Calculations on Zn segregated to the Σ3 (112)[1-10] coherent twin STGB in body-centred cubic Mo (areal solute density 1.37 atoms/nm²) with DFT (PBEsol) (remark: the same calculation in r2SCAN missed its lab check) yield a segregation energy from its most stable site in bulk Mo (negative if bound) (most stable site) of -0.16 eV.